{"formula": "Ca4TiN4", "sg": "P-1, triclinic", "xc": "GW (G0W0@r2SCAN)", "calculated energy gap [eV]": 2.61}
{"formula": "MgPdCm2O6", "sg": "P21/c", "xc": "DFT-HSE06", "calculated direct band gap [eV]": 3.22, "calculated SOC-corrected band gap [eV]": 2.73}